DFT results

| compound | space group | theory | density [g/cm³] | energy above competing phases [meV/atom] | cohesive energy [eV/atom] | states at Fermi level [per eV per atom] |
|---|---|---|---|---|---|---|
| CaMg6Ga2 | R-3m, No. 166 | DFT-r2SCAN | 2.46 | 159 | 2.05 | 0.31 |